{"compound": "CsZnP", "space_group": "P-6m2, hexagonal", "system": "under uniaxial strain of -0.8% in the [1-100] direction", "method": "PBEsol", "hole effective mass (harmonic mean over directions) [m_0]": 0.261, "total energy per atom referenced to zero strain [meV atom⁻¹]": 0.538, "uniaxial tensile stress (negative in compression) [GPa]": -0.725}
{"compound": "Be₃ZnTe₃S", "space_group": "R3m, rhombohedral", "system": "50% unlike-species pairs, Cm ordering", "method": "LDA", "theoretical energy band gap [eV]": 1.65}
{"compound": "ReFe₂Si₃", "space_group": "Cmmm, orthorhombic", "system": "lattice parameters set to MnFe₂Si₃ values", "method": "PBEsol+DMFT", "largest long-lived d-shell local moment in the paramagnetic state [μB]": 0.639, "largest instantaneous d-electron local moment [μB]": 1.760, "m*/m_band": 1.639}
{"compound": "Fe₂CoPd₃", "space_group": "P2/m, monoclinic", "method": "WC", "magnetization M [μB per atom]": 1.49}
{"compound": "PdNi8CuSn2", "space_group": "P3m1", "method": "mBEEF", "remark": "doubtful: it includes the strain energy of another functional's geometry", "enthalpy of formation [eV atom⁻¹]": -0.01}
{"compound": "SnSeO₅", "space_group": "C2/c, monoclinic", "method": "OFR2", "remark": "doubtful: it includes the strain energy of another functional's geometry", "enthalpy of formation [eV atom⁻¹]": -0.96}
{"compound": "Na₃AuTe₂", "space_group": "I4₁32, cubic", "system": "under uniaxial strain of +1.2% in the [111] direction", "method": "MACE-MPA-0 (machine-learned potential)", "total energy per atom referenced to zero strain [meV atom⁻¹]": 0.391, "uniaxial tensile stress (negative in compression) [GPa]": 0.329}
{"compound": "Ba₂OTe", "space_group": "P4/nmm, tetragonal", "method": "GAM", "strong optical absorption onset E_onset at 10 μm⁻¹ [eV]": 2.721, "reflectance (589 nm) [%]": 21.72, "RI at 589 nm": 2.745, "imaginary refractive index (589 nm)": 0.048, "RI at 193 nm": 1.221, "imaginary refractive index (193 nm)": 1.557}